First-principles data

* monoclinic KFeSn3O8 [Cm]: r²SCAN+U mass per unit volume 5.59 g/cm^3, ΔE vs. competing phases 9 meV atom⁻¹
* LiCu2Sn [Pmmn]: r2SCAN mass per unit volume 7.23 g/cm^3, cohesive energy 3.30 eV atom⁻¹, total density of states (TDOS) at EF 0.258 per eV per atom
* tetragonal GdRh5Tl4 [P4/m]: r2SCAN mass per unit volume 13.72 g/cm^3, cohesive energy 4.13 eV atom⁻¹, total density of states (TDOS) at EF 0.32 per eV per atom
* hexagonal Ba3Dy4O9 [P-62c]: r2SCAN mass per unit volume 7.35 g/cm^3, ΔE vs. competing phases 63 meV atom⁻¹
* LuOF [Imma]: r2SCAN mass per unit volume 7.06 g/cm^3, cohesive energy 6.61 eV atom⁻¹
* tetragonal NpGa6 [I4/mcm]: r2SCAN mass per unit volume 8.07 g/cm^3, ΔE vs. competing phases 22 meV atom⁻¹, cohesive energy 3.31 eV atom⁻¹, total density of states (TDOS) at EF 0.22 per eV per atom
* orthorhombic Ra3BaCo4O12 [Pmm2]: r2SCAN mass per unit volume 7.58 g/cm^3, ΔE vs. competing phases -7 meV atom⁻¹, cohesive energy 4.98 eV atom⁻¹, total density of states (TDOS) at EF 0.37 per eV per atom
* orthorhombic FeCl2F [Fddd]: r²SCAN+U mass per unit volume 2.74 g/cm^3, ΔE vs. competing phases 50 meV atom⁻¹